Calculated properties

Task: estimate the PBEsol on HSE06 geometries result for Fe on Mg's site in MgO (space group Fm-3m) (charge 0, spin 2, about C2h symmetry, nucleus: Mg with 6 O at 2.09 to 2.10 Å, 4.22 Å from the atom with the most spin, mean of 2 alike) (remark: the isotropic part lacks core polarization).
Answer: ²⁵Mg Fermi contact term a$_{iso}$ -0.65 MHz and ²⁵Mg axial hyperfine parameter b (A∥ = a + 2b) -0.11 MHz